Crystal  Functional  Remark  Result
orthorhombic Sr2Ta2O7 (010)/cubic SrTiO3 (110) junction  r2SCAN+rVV10 with HSE06 band edges  -  VBM of Sr2Ta2O7 relative to SrTiO3 -0.747 eV; CBM of Sr2Ta2O7 relative to SrTiO3 0.275 eV
rock-salt KF (100)/rhombohedral LaCuO2 (01-12) junction  r2SCAN+rVV10 with HSE06 band edges  -  VBM of KF relative to LaCuO2 -4.00 eV; CBM of KF relative to LaCuO2 0.580 eV
tetragonal HgCdTe2 (100) [zincblende (110)]/cubic AlP (110) junction  r2SCAN+rVV10 with HSE06 band edges  -  VBM of HgCdTe2 relative to AlP 0.681 eV; CBM of HgCdTe2 relative to AlP -1.15 eV
Fm-3m NaCl(100) on I-4 ZnIn2Se4(001), fit 2  r2SCAN+rVV10 with HSE06 band edges  -  VBM of NaCl relative to ZnIn2Se4 -2.95 eV; CBM of NaCl relative to ZnIn2Se4 1.92 eV
orthorhombic Bi2SiO5 (100)/orthorhombic Bi2GeO5 (100) junction, fit 3  r2SCAN+rVV10 with HSE06 band edges  -  VBM of Bi2SiO5 relative to Bi2GeO5 0.152 eV; CBM of Bi2SiO5 relative to Bi2GeO5 0.357 eV
cubic NaBr (100)/tetragonal CdSiAs2 (110) junction, fit 2  r2SCAN+rVV10 with HSE06 band edges  -  VBM of NaBr relative to CdSiAs2 -2.32 eV; CBM of NaBr relative to CdSiAs2 1.56 eV
cubic SrF2 (111)/cubic CsPbF3 (100) junction  r2SCAN+rVV10 with HSE06 band edges  -  VBM of SrF2 relative to CsPbF3 -4.25 eV; CBM of SrF2 relative to CsPbF3 2.06 eV
cubic Si (110)/rhombohedral RbHoO2 (10-14) junction, fit 3  r2SCAN+rVV10 with HSE06 band edges  4f levels left out  VBM of Si relative to RbHoO2 2.89 eV; CBM of Si relative to RbHoO2 -1.06 eV
hexagonal BN (0001)/rhombohedral SbI3 (0001) junction  r2SCAN+rVV10 with HSE06 band edges  -  VBM of BN relative to SbI3 -0.386 eV; CBM of BN relative to SbI3 2.94 eV
cubic MgSe (100)/monoclinic Ga2O3 (100) junction  r2SCAN+rVV10 with HSE06 band edges  -  VBM of MgSe relative to Ga2O3 2.66 eV; CBM of MgSe relative to Ga2O3 1.03 eV
tetragonal MgF2 (100)/cubic AlAs (100) junction  r2SCAN+rVV10 with HSE06 band edges  -  VBM of MgF2 relative to AlAs -6.42 eV; CBM of MgF2 relative to AlAs 1.23 eV
trigonal MgI2 (0001)/hexagonal MoS2 (0001) junction  r2SCAN+rVV10 with HSE06 band edges  -  VBM of MgI2 relative to MoS2 -1.05 eV; CBM of MgI2 relative to MoS2 1.64 eV
Fm-3m BaF2(110) on I-42d CuBSe2(110)  r2SCAN+rVV10 with HSE06 band edges  -  VBM of BaF2 relative to CuBSe2 -2.90 eV; CBM of BaF2 relative to CuBSe2 3.59 eV
trigonal SiO2 (10-10)/rhombohedral MgTiO3 (01-12) junction  r2SCAN+rVV10 with HSE06 band edges  -  VBM of SiO2 relative to MgTiO3 -0.969 eV; CBM of SiO2 relative to MgTiO3 1.63 eV
cubic AgBr (100)/tetragonal Ba2ZrO4 (001) junction  r2SCAN+rVV10 with HSE06 band edges  -  VBM of AgBr relative to Ba2ZrO4 1.59 eV; CBM of AgBr relative to Ba2ZrO4 -1.08 eV
cubic SrCl2 (111)/rhombohedral MoS2 (0001) junction  r2SCAN+rVV10 with HSE06 band edges  -  VBM of SrCl2 relative to MoS2 -2.42 eV; CBM of SrCl2 relative to MoS2 2.82 eV